First-principles data

[r²SCAN+rVV10] P-3m1 PtSe2(0001) on F-43m ZnS(111)A (remark: this method failed a lab check: work of separation): work of separation W_sep = 0.49 J m-2
[r²SCAN+rVV10] HfO2 (100) (P4_2/nmc)/ErNiSb (110) (F-43m) interface: work of separation W_sep = 2.02 J m-2, shortest interatomic distance across the interface = 2.06 Å, interface dipole = -1.47 eV
[r²SCAN+rVV10] SrCaSi (001) (Pnma)/FeP2 (010) (Pnnm) interface: work of separation W_sep = 1.64 J m-2, shortest interatomic distance across the interface = 2.32 Å, interface dipole = -3.06 eV
[r²SCAN with HSE06 band edges] AuCu3 in contact with AlN (0001) (remark: this method failed its lab check): Ec − EF at the interface = 2.53 eV, EF − Ev at the interface = 3.08 eV
[r²SCAN with HSE06 band edges] Mg2Cu on H-terminated diamond(001) (remark: this method failed its lab check): Ec − EF at the interface = 4.71 eV, EF − Ev at the interface = 0.59 eV
[r²SCAN] crystalline Mo3Nb/a-ZrO2, with 2 O/nm² at the interface (remark: a learned potential made the glass; this method failed its lab check): effective work function = 3.904 eV
[r²SCAN] largely disordered Ti3Ba on amorphous ZrO2 (remark: a learned potential made the glass): workfunction of the detached gate metal = 2.673 eV, rigid work of separation = 4.539 J m-2
[r²SCAN] crystalline MoC/a-ZrO2, with 4.5 O/nm² at the interface (remark: a learned potential made the glass; this method failed its lab check): effective work function = 4.220 eV
[r²SCAN+rVV10 with HSE06 band edges] Ga (010) bonded to AlN (10−10) (wurtzite structure): Ec − EF at the interface = 2.57 eV
[HSE06+SOC] GaAs/Al0.6875Ga0.3125As0.5625P0.4375 on GaAs(001): conduction band step from GaAs to Al0.6875Ga0.3125As0.5625P0.4375 = 0.041 eV, valence band step from Al0.6875Ga0.3125As0.5625P0.4375 to GaAs = 0.543 eV, theoretical energy gap of GaAs = 1.304 eV, theoretical energy gap of Al0.6875Ga0.3125As0.5625P0.4375 = 1.888 eV
[r²SCAN+rVV10] Sb (0001) (R-3m)/SrTiO3 (110) (Pm-3m) interface: shortest interatomic distance across the interface = 3.12 Å, interface dipole = 0.15 eV
[r²SCAN with HSE06 band edges] Y3Ge5 in contact with CdSe (000-1) (remark: this method failed a lab check: a barrier's change between two contacts on one III–V crystal; this method failed a lab check: a barrier's change between two nitrides or other such compounds on Si or Ge): Ec − EF at the interface = -0.04 eV, EF − Ev at the interface = 1.46 eV